{"formula": "GeCrTe3", "case": "two-dimensional structure", "xc": "rSCAN", "largest spin moment on one atom [μB]": 3.230}
{"formula": "ordered In0.8Al0.2P0.6As0.4 (11-20)", "sg": "R3m", "case": "8.3 Å film", "xc": "HSE03", "ionization potential [eV]": 5.53}
{"formula": "Na3OCl", "sg": "Pm-3m", "case": "Pb at the Na position, 1 in 24", "xc": "r2SCAN", "lattice constant a [Å]": 4.519, "mean distance from the doped site to its 2 nearest neighbours [Å]": 2.362, "change in volume per atom [%]": 4.237}
{"formula": "Zn4TeSe2S", "sg": "P-42m", "xc": "PBEsol", "volume [Å³/atom]": 22.9}
{"formula": "Bi4InSbTe9", "sg": "Cm", "case": "sheet, 1 layer", "xc": "PBE+D3(BJ)", "formation energy [eV/atom]": -0.12}
{"formula": "platinum palladium silicide PtPdSi", "sg": "F-43m", "case": "(110) surface, 10.1 Å film", "xc": "PBEsol", "work function [eV]": 5.13}
{"formula": "TiMoN2", "sg": "P-3m1", "case": "neutral B interstitial, 36-atom cell", "xc": "PBEsol", "largest shift of a host atom [Å]": 0.111}
{"formula": "CdPSe3", "sg": "R-3", "case": "sheet, 2 layers", "xc": "LDA", "electron effective mass [m_e]": 0.13}